At the RPBE on rescaled r²SCAN geometries level, cleavage on the (111) plane of NbC in Fm-3m (with a stepped cut in a cell of 6.34 × 6.34 Å at 60°) (remark: not checked against measurements) shows a relaxed work of separation (both faces together, for the lowest structure found in r2SCAN) of 5.10 J/m².
According to r²SCAN+rVV10 on r²SCAN geometries, cleavage along the (112) plane of WSi2 (tungsten silicide) in #139 (C11b-type, Si/Si cleavage, interplanar distance 0.67 Å at the cut) (remark: not checked against measurements) has a relaxed work of separation (both faces together, in the 1×1 cell) of 5.71 J/m², a rigid work of separation (both faces together, unrelaxed) of 6.53 J/m² and a peak traction (in rigid separation, estimated at r2SCAN's peak opening) of 46.8 GPa.
According to RPBE on rescaled r²SCAN geometries, (111) cleavage through a layer of substitutional Cd on Al sites in Al (aluminium) in #225 (Cd areal density 3.63 nm⁻², i.e. 1 per 4 in-plane primitive cells, uncharged cell, interlayer spacing 2.30 Å at the cut) (remark: not checked against measurements) has a relaxed work of separation (both faces together) of 1.115 J/m².
At the r²SCAN+rVV10 level, cleavage on the (0001) plane of Sb2Te3 in R-3m (tetradymite structure, cut between atomic planes 2.98 Å apart, with Te outermost on both sides) (remark: not checked against measurements) shows a relaxed work of separation (both faces together, in the 1×1 cell) of 0.322 J/m², a rigid work of separation (both faces together, unrelaxed) of 0.323 J/m², a peak traction (in rigid separation) of 1.31 GPa and an opening at the peak traction of 0.96 Å.
At the r²SCAN level, cleavage along the (0001) plane of Al2O3 (aluminum(III) oxide) in #167 (corundum structure, cleaved between layers 0.48 Å apart, both surfaces Al-terminated) (remark: not checked against measurements) shows a relaxed work of separation (both faces together, in the 1×1 cell) of 3.81 J/m², a rigid work of separation (both faces together, unrelaxed) of 8.01 J/m², a peak traction (in rigid separation) of 55.1 GPa, an opening at the peak traction of 0.54 Å and a rigid work of separation per broken bond of 1.63 eV.
At the RPBE on rescaled r²SCAN geometries level, cleavage along the (110) plane of Rh (elemental rhodium) in #225 (cleaved between atomic layers spaced 1.34 Å apart) (remark: not checked against measurements; may be of another magnetic state) shows a relaxed work of separation (both faces together, in the 1×1 cell) of 4.33 J/m², a rigid work of separation (both faces together, unrelaxed) of 4.53 J/m² and a peak traction (in rigid separation, estimated at r2SCAN's peak opening) of 28.9 GPa.
At the r²SCAN level, cleavage through a sheet of Hf on Cu sites in the (111) plane of Cu in Fm-3m (4.52 Hf per nm² or 1 per 4 primitive cells of the plane, neutral cell, cut between atomic planes 2.06 Å apart) (remark: not checked against measurements) shows a relaxed work of separation (both faces together) of 2.77 J/m².
According to PBEsol on rescaled r²SCAN geometries, cleavage along the (110) plane of BaF2 (barium difluoride) in #225 (fluorite-type structure, with a stepped cut in a cell of 4.38 × 12.39 Å) (remark: not checked against measurements) has a relaxed work of separation (both faces together, for the lowest structure found in r2SCAN) of 0.818 J/m².
According to r²SCAN, cleavage along the (110) plane of Pt (platinum) in #225 (cleaved between atomic layers spaced 1.39 Å apart) (remark: not checked against measurements; a lower, probably false magnetic state was set aside) has a relaxed work of separation (both faces together, in the 1×1 cell) of 4.19 J/m², a rigid work of separation (both faces together, unrelaxed) of 4.51 J/m², a peak traction (in rigid separation) of 27.7 GPa, an opening at the peak traction of 0.6 Å and a rigid work of separation per broken bond of 0.52 eV.
According to HSE06 on r²SCAN geometries, cleavage along the (210) plane of MgO (magnesium monoxide) in #225 (cleaved between atomic layers 0.94 Å apart, each surface terminated by both Mg and O) (remark: not checked against measurements) has a relaxed work of separation (both faces together, in the 1×1 cell) of 3.47 J/m².
According to PBEsol on rescaled r²SCAN geometries, cleavage along the (11-20) plane of TaN (tantalum(III) nitride) in #187 (WC-type, cleaved between atomic planes spaced 1.47 Å apart, both surfaces Ta/N-terminated) (remark: not checked against measurements) has a relaxed work of separation (both faces together, in the 1×1 cell) of 6.93 J/m², a rigid work of separation (both faces together, unrelaxed) of 8.10 J/m² and a peak traction (in rigid separation, estimated at r2SCAN's peak opening) of 66.8 GPa.
At the PBEsol on rescaled r²SCAN geometries level, cleavage along the (111) plane of ZrC (zirconium(IV) carbide) in #225 (stepped fracture surface, in-plane cell vectors of 6.66 and 6.66 Å at 60° to each other) (remark: not checked against measurements; may depend on the slab's thickness; may be of another magnetic state) shows a relaxed work of separation (both faces together, for the lowest structure found in r2SCAN) of 5.79 J/m².
According to r²SCAN+rVV10 on rescaled PBEsol geometries, (0001) cleavage through a layer of substitutional Te on Co sites in Co (cobalt metal) in #194 (Te areal density 4.78 nm⁻², i.e. 1 per 4 in-plane primitive cells, uncharged cell, interlayer spacing 1.98 Å at the cut) (remark: not checked against measurements) has a relaxed work of separation (both faces together) of 2.59 J/m².
According to r²SCAN+rVV10 on r²SCAN geometries, cleavage along the (110) plane of Si (elemental silicon) in #227 (cleaved between atomic layers spaced 1.92 Å apart) (remark: not checked against measurements) has a relaxed work of separation (both faces together, in the 1×1 cell) of 3.73 J/m², a rigid work of separation (both faces together, unrelaxed) of 4.17 J/m² and a peak traction (in rigid separation, estimated at r2SCAN's peak opening) of 26.1 GPa.
At the r²SCAN+rVV10 on r²SCAN geometries level, cleavage on the (101) plane of In in I4/mmm (body-centred tetragonal structure, cut between atomic planes 2.72 Å apart) (remark: not checked against measurements; in r2SCAN the structure is unstable, or nearly so, even before it's strained) shows a relaxed work of separation (both faces together, in the 1×1 cell) of 1.036 J/m², a rigid work of separation (both faces together, unrelaxed) of 1.036 J/m² and a peak traction (in rigid separation, estimated at r2SCAN's peak opening) of 5.13 GPa.
According to RPBE on rescaled r²SCAN geometries, cleavage along the (100) plane of Ru (elemental ruthenium) in #225 (cleaved between atomic layers spaced 1.89 Å apart) (remark: not checked against measurements; may be of another magnetic state) has a relaxed work of separation (both faces together, in the 1×1 cell) of 5.52 J/m², a rigid work of separation (both faces together, unrelaxed) of 5.78 J/m² and a peak traction (in rigid separation, estimated at r2SCAN's peak opening) of 38.2 GPa.
At the PBEsol on rescaled r²SCAN geometries level, cleavage along the (100) plane of TaC (tantalum(IV) carbide) in #225 (cleaved between atomic layers 2.23 Å apart, each surface terminated by both Ta and C) (remark: not checked against measurements) shows a relaxed work of separation (both faces together, in the 1×1 cell) of 3.63 J/m², a rigid work of separation (both faces together, unrelaxed) of 4.50 J/m² and a peak traction (in rigid separation, estimated at r2SCAN's peak opening) of 39.4 GPa.
According to RPBE on rescaled r²SCAN geometries, cleavage along the (101) plane of NiSi (nickel monosilicide) in #62 (structure type: MnP, cell edges: b < a < c, plane spacing at cut: 0.71 Å, termination: Si (both sides)) (remark: not checked against measurements) has a relaxed work of separation (both faces together, in the 1×1 cell) of 3.00 J/m², a rigid work of separation (both faces together, unrelaxed) of 3.39 J/m² and a peak traction (in rigid separation, estimated at r2SCAN's peak opening) of 27.6 GPa.
According to r²SCAN+rVV10 on r²SCAN geometries, cleavage along the (100) plane of TiO2 (titanium(IV) oxide) in #136 (rutile structure, cleaved between atomic layers 0.50 Å apart, both surfaces O-terminated) (remark: not checked against measurements) has a relaxed work of separation (both faces together, in the 1×1 cell) of 2.34 J/m², a rigid work of separation (both faces together, unrelaxed) of 4.00 J/m² and a peak traction (in rigid separation, estimated at r2SCAN's peak opening) of 28.6 GPa.
At the r²SCAN+rVV10 on r²SCAN geometries level, cleavage along the (100) plane of SrTiO3 (strontium titanium trioxide) in #221 (cubic perovskite structure, cut between atomic planes 1.95 Å apart, with Sr and O outermost on one side and Ti and O on the other) (remark: not checked against measurements; in r2SCAN the structure is unstable, or nearly so, even before it's strained; may depend on the slab's thickness) shows a relaxed work of separation (both faces together, in the 1×1 cell) of 2.86 J/m² and a rigid work of separation (both faces together, unrelaxed) of 3.25 J/m².
At the r²SCAN+rVV10 on r²SCAN geometries level, cleavage along the (110) plane of PbS (lead monosulfide) in #225 (5.98 Å × 8.45 Å simulation cell, separated along a stepped cut) (remark: not checked against measurements; may depend on the slab's thickness) shows a relaxed work of separation (both faces together, for the lowest structure found in r2SCAN) of 0.962 J/m².
At the PBEsol on rescaled r²SCAN geometries level, cleavage along the (100) plane of NiAl (nickel monoaluminide) in #221 (cleaved between atomic layers 1.43 Å apart, one surface Ni-terminated and the other Al-terminated) (remark: not checked against measurements; may be of another magnetic state) shows a relaxed work of separation (both faces together, in the 1×1 cell) of 5.23 J/m², a rigid work of separation (both faces together, unrelaxed) of 5.41 J/m² and a peak traction (in rigid separation, estimated at r2SCAN's peak opening) of 28.6 GPa.
According to r²SCAN, decohesion at a (111) layer of interstitial hydrogen atoms in Ir (iridium) in #225 (H areal density 3.91 nm⁻², i.e. 1 per 4 in-plane primitive cells, uncharged cell, interlayer spacing 2.22 Å at the cut) (remark: not checked against measurements) has a relaxed work of separation (both faces together) of 4.01 J/m².
At the PBEsol on rescaled r²SCAN geometries level, cleavage along the (100) plane of RuSi (ruthenium monosilicide) in #221 (cleaved between atomic layers 1.46 Å apart, one surface Ru-terminated and the other Si-terminated) (remark: not checked against measurements; may be of another magnetic state) shows a relaxed work of separation (both faces together, in the 1×1 cell) of 6.49 J/m², a rigid work of separation (both faces together, unrelaxed) of 7.02 J/m² and a peak traction (in rigid separation, estimated at r2SCAN's peak opening) of 43.1 GPa.
According to RPBE on rescaled r²SCAN geometries, cleavage along the (100) plane of CoSi2 (cobalt disilicide) in #225 (fluorite-type structure, with a stepped cut in a cell of 5.31 × 5.31 Å) (remark: not checked against measurements; may be of another magnetic state) has a relaxed work of separation (both faces together, for the lowest structure found in r2SCAN) of 4.04 J/m².
According to r²SCAN+rVV10 on r²SCAN geometries, cleavage along the (01-12) plane of Bi (elemental bismuth) in #166 (structure type A7, atomic plane spacing at the cut: 3.07 Å) (remark: not checked against measurements; may depend on the slab's thickness) has a relaxed work of separation (both faces together, in the 1×1 cell) of 0.801 J/m².
According to PBEsol on rescaled r²SCAN geometries, cleavage on the (111) plane of NaCl in Fm-3m (with a stepped cut in a cell of 7.92 × 7.92 Å at 60°) (remark: not checked against measurements; may depend on the slab's thickness; may be of another magnetic state) has a relaxed work of separation (both faces together, for the lowest structure found in r2SCAN) of 0.771 J/m².
According to RPBE, the Mo/MoO2/Mo sandwich with bcc (110) leads and ~4 Å of melt-quenched MoO2 (3 small samples computed, value for the lowest in energy, bottom layer written first and top layer last, close-packed atomic rows parallel) (remark: the same calculation in r2SCAN missed its lab check; a learned potential made the glass; the film has reacted with the leads; a small or negative work is unsure) has a relaxed work of separation (at the weakest rigid cut) of -0.30 J/m².
According to PBEsol on rescaled r²SCAN geometries, cleavage on the (100) plane of IrAl in Pm-3m (cut between atomic planes 1.50 Å apart, with Al outermost on one side and Ir on the other) (remark: not checked against measurements) has a relaxed work of separation (both faces together, in the 1×1 cell) of 6.59 J/m², a rigid work of separation (both faces together, unrelaxed) of 7.05 J/m² and a peak traction (in rigid separation, estimated at r2SCAN's peak opening) of 36.9 GPa.
According to optB88-vdW on rescaled r²SCAN+rVV10 geometries, cleavage along the (10-10) plane of C (carbon) in #194 (graphite-like structure, atoms of one plane shared between the two cleavage faces) (remark: not checked against measurements; may depend on the slab's thickness) has a relaxed work of separation (both faces together, in the 1×1 cell) of 6.08 J/m².
At the r²SCAN+rVV10 on r²SCAN geometries level, cleavage along the (110) plane of ZnS (zinc monosulfide) in #216 (cleaved between atomic layers 1.91 Å apart, each surface terminated by both Zn and S) (remark: not checked against measurements) shows a relaxed work of separation (both faces together, in the 1×1 cell) of 1.385 J/m², a rigid work of separation (both faces together, unrelaxed) of 2.18 J/m² and a peak traction (in rigid separation, estimated at r2SCAN's peak opening) of 14.4 GPa.
According to r²SCAN+rVV10, cleavage along the (0001) plane of MoS2 (moly disulfide) in #194 (polytype: 2H, plane spacing at the cut: 3.10 Å, termination: S on each face) (remark: not checked against measurements) has a relaxed work of separation (both faces together, in the 1×1 cell) of 0.396 J/m², a rigid work of separation (both faces together, unrelaxed) of 0.396 J/m², a peak traction (in rigid separation) of 1.85 GPa and an opening at the peak traction of 0.64 Å.